Calculated properties

- K3NbSe4 in I-43m: PET-OMat-S (machine-learned potential) heat of formation -1.1 eV/atom
- C1 Ga1 Hf1 Ta1 in P-3m1, no. 164: revTPSS (remark: doubtful: it includes the strain energy of another functional's geometry) heat of formation -0.8 eV/atom